DFT results

hexagonal CsCr2OsO6 [P6322] by r²SCAN -> magnetization μ_0M (r2SCAN) 0.00 T
orthorhombic WFe2B4 [Immm] by r²SCAN -> magnetization μ_0M (r2SCAN) 0.00 T
orthorhombic Y4Co19Ir [Immm] by r²SCAN -> magnetization μ_0M (r2SCAN) 1.08 T, magnetocrystalline anisotropy field from self-consistent r2SCAN calculations 5.7 T, theoretical limit of the maximum energy product (self-consistent r2SCAN) 233 kJ/m³, hardness parameter κ from self-consistent r2SCAN calculations 1.62
Mn6Zn2CN [P4/mmm] by r²SCAN -> magnetization μ_0M (r2SCAN) 0.54 T, magnetocrystalline anisotropy field from self-consistent r2SCAN calculations -4.7 T, theoretical limit of the maximum energy product (self-consistent r2SCAN) 0 kJ/m³, hardness parameter κ from self-consistent r2SCAN calculations 0.00
tetragonal Fe2IrBe [P4/nmm] by r²SCAN -> magnetization μ_0M (r2SCAN) 1.42 T
trigonal FeCo2 [P-3m1] by r²SCAN -> magnetization μ_0M (r2SCAN) 2.28 T
hexagonal YCo4Ir [P-6m2] by r²SCAN -> magnetization μ_0M (r2SCAN) 1.01 T, magnetocrystalline anisotropy field from self-consistent r2SCAN calculations 59.3 T, theoretical limit of the maximum energy product (self-consistent r2SCAN) 203 kJ/m³, hardness parameter κ from self-consistent r2SCAN calculations 5.41
orthorhombic Fe4CoPd6Pt7 [Amm2] by r²SCAN -> magnetization μ_0M (r2SCAN) 0.93 T, magnetocrystalline anisotropy field from self-consistent r2SCAN calculations 6.8 T, theoretical limit of the maximum energy product (self-consistent r2SCAN) 171 kJ/m³, hardness parameter κ from self-consistent r2SCAN calculations 1.91
orthorhombic WFeB [Pnma] by r²SCAN -> magnetization μ_0M (r2SCAN) 0.00 T
rhombohedral YFe3 [R-3m] by r²SCAN -> magnetization μ_0M (r2SCAN) 1.20 T
tetragonal WFe7C [I-4m2] by r²SCAN -> magnetization μ_0M (r2SCAN) 1.80 T
Mn2CoSi [P4/nmm] by r²SCAN -> magnetization μ_0M (r2SCAN) 0.30 T
MnFe2B4 [Immm] by r²SCAN -> magnetization μ_0M (r2SCAN) 0.00 T
tetragonal FeCoPt2 [P4/mmm] by r²SCAN -> magnetization μ_0M (r2SCAN) 1.27 T, magnetocrystalline anisotropy field from self-consistent r2SCAN calculations 15.3 T, theoretical limit of the maximum energy product (self-consistent r2SCAN) 321 kJ/m³, hardness parameter κ from self-consistent r2SCAN calculations 2.45
Mn2HgGa [P4/mmm] by r²SCAN -> magnetization μ_0M (r2SCAN) 0.00 T
tetragonal Mn3CuPo4 [I-42m] by r²SCAN -> magnetization μ_0M (r2SCAN) 0.62 T
tetragonal CoIr [P4/mmm] by r²SCAN -> magnetization μ_0M (r2SCAN) 0.00 T
orthorhombic Fe2GaAl [Pmmm] by r²SCAN -> magnetization μ_0M (r2SCAN) 0.00 T
Co3Ir4Sb [P4/mmm] by r²SCAN -> magnetization μ_0M (r2SCAN) 0.36 T, magnetocrystalline anisotropy field from self-consistent r2SCAN calculations 24.2 T, theoretical limit of the maximum energy product (self-consistent r2SCAN) 25 kJ/m³, hardness parameter κ from self-consistent r2SCAN calculations 5.81
orthorhombic WFe3 [Cmcm] by r²SCAN -> magnetization μ_0M (r2SCAN) 1.41 T
TaFe2B4 [Immm] by r²SCAN -> magnetization μ_0M (r2SCAN) 0.00 T
FeGe [P4/mmm] by r²SCAN -> magnetization μ_0M (r2SCAN) 0.00 T
tetragonal Co5Al4Si [P4/mmm] by r²SCAN -> magnetization μ_0M (r2SCAN) 0.18 T
D019 Fe3Ga [P63/mmc] by r²SCAN -> magnetization μ_0M (r2SCAN) 1.78 T, magnetocrystalline anisotropy field from self-consistent r2SCAN calculations -0.8 T, theoretical limit of the maximum energy product (self-consistent r2SCAN) 0 kJ/m³, hardness parameter κ from self-consistent r2SCAN calculations 0.00
orthorhombic Co3Al2B2 [Cmmm] by r²SCAN -> magnetization μ_0M (r2SCAN) 0.38 T, magnetocrystalline anisotropy field from self-consistent r2SCAN calculations 1.1 T, theoretical limit of the maximum energy product (self-consistent r2SCAN) 29 kJ/m³, hardness parameter κ from self-consistent r2SCAN calculations 1.19
tetragonal FePt2 [I4/mmm] by r²SCAN -> magnetization μ_0M (r2SCAN) 1.06 T, magnetocrystalline anisotropy field from self-consistent r2SCAN calculations 6.3 T, theoretical limit of the maximum energy product (self-consistent r2SCAN) 225 kJ/m³, hardness parameter κ from self-consistent r2SCAN calculations 1.72
hexagonal FeCo7 [P-6m2] by r²SCAN -> magnetization μ_0M (r2SCAN) 2.04 T, magnetocrystalline anisotropy field from self-consistent r2SCAN calculations -3.4 T, theoretical limit of the maximum energy product (self-consistent r2SCAN) 0 kJ/m³, hardness parameter κ from self-consistent r2SCAN calculations 0.00
tetragonal CoSe [P4/nmm] by r²SCAN -> magnetization μ_0M (r2SCAN) 0.00 T
L10 iron palladium by r²SCAN -> magnetization μ_0M (r2SCAN) 1.49 T
tetragonal Mn2TlAs2 [I4/mmm] by r²SCAN -> magnetization μ_0M (r2SCAN) 0.00 T
tetragonal MnFe2CoPt4 [P4/mmm] by r²SCAN -> magnetization μ_0M (r2SCAN) 0.56 T, magnetocrystalline anisotropy field from self-consistent r2SCAN calculations -18.4 T, theoretical limit of the maximum energy product (self-consistent r2SCAN) 0 kJ/m³, hardness parameter κ from self-consistent r2SCAN calculations 0.00
D019 Fe3Ge by r²SCAN -> magnetization μ_0M (r2SCAN) 1.82 T, magnetocrystalline anisotropy field from self-consistent r2SCAN calculations -1.5 T, theoretical limit of the maximum energy product (self-consistent r2SCAN) 0 kJ/m³, hardness parameter κ from self-consistent r2SCAN calculations 0.00